First-principles data

rhombohedral Ba₁₂Sr₆Mg (space group R-3, no. 148) by r2SCAN → atomic volume 63 Å³/atom